Simulation summary

According to r2SCAN, a sheet of WSSe (space group R3m) (2 layers) (remark: doubtful) has an IP of 4.5 eV.